{"formula": "SiF3(SiH2F) + H2O reaction yielding SiH3F + SiF3(OH) in water", "case": "1 M undissociated species in pure water, implicit solvent only", "xc": "LC-ωPBE-D3(BJ)/SMD//B3LYP-D4", "remark": "checked against only a few measurements", "Gibbs energy of reaction at 25 °C [kJ/mol]": -123.1}